First-principles data

When TaNbMo (Imma) is calculated with SevenNet-0 (machine-learned potential), the cell volume per atom is 18.2 Å³/atom. We ran DFT-LDA on PbS2 (I4/mcm, tetragonal) (+3.6% uniaxial strain along [100], other dimensions held) and found that its strain energy per atom is 7.604 meV per atom and its axial stress under uniaxial loading (tensile positive) is 2.948 GPa. We ran vdW-DF2 on Cr3MnGa2 (P4mm, tetragonal) (remark: without LO-TO splitting) and found that its ω_max(Γ) is 349 cm-1. When AlSiTe (R-3m, rhombohedral) (+3% shear strain between [1-100] and [0001]) is calculated with rev-vdW-DF2, the strain energy per atom is 1.076 meV per atom and the shear stress τ is 0.439 GPa. We ran PET-MAD-S 1.6 (machine-learned potential) on Mo4SiGe (I422, tetragonal) and found that its maximum phonon frequency at Γ (simulation cell) is 417.8 cm-1 and its formation energy referenced to the I4/mcm phases of Mo2Si and Mo2Ge is 5.913 meV per atom. We ran GW (G0W0 from PBEsol) on InPO4 (Cmcm, orthorhombic) (on the lattice of BiPO4) and found that its calculated lowest direct bandgap is 2.917 eV. We ran DFT-LDA on Sr2Sn4TeS5 (C2, monoclinic) (remark: doubtful: the cell and its end members may not have kept one structure) and found that its formation energy referenced to the Immm phases of SrSn2Te3 and SrSn2S3 is 24.58 meV per atom. When Sr3AsIBr2 (P4/mmm, tetragonal) is calculated with LAK, the direction-averaged hole mass mh (harmonic mean) is 0.462 m_e. When AlIn3S2Se4 (Cm, monoclinic) is calculated with LMBJ, the average electron effective mass is 0.36 m_e. When chalcopyrite CuAlS2 (I-42d) (+1% uniaxial strain along [001]) is calculated with r2SCAN+D3(BJ), the lowest ω_opt(Γ) (< 0 if imaginary) is 82.77 cm-1, the average electronic part of the relative permittivity is 6.023, the polarization-averaged long-wavelength refractive index is 2.454 and the birefringence (ne − no) is -0.008. In the lab, unstrained CuAlS2 (chalcopyrite, I-42d) shows a refractive index of 2.4. When Sr2La2O2S3 (C2/m, monoclinic) is calculated with MACE-MPA-0+D3(BJ) (machine-learned potential), the lowest ω_opt(Γ) (< 0 if imaginary) is 74.29 cm-1. When La2CoNiSe6 (R-3, rhombohedral) is calculated with HSE06 hybrid DFT, the near-Fermi-level density of states (DOS, window half-width ≈ 0.4 eV) is 0.352 states/eV per atom.